First-principles data

Y(SeO3)F (space group #11), F_O, 2e site (0.08, 0.25, 0.48) by r2SCAN with HSE06 band edges → N_unpaired (q = +1) 0.00, N_unpaired (q = 0) 1, N_unpaired (q = -1) 0.00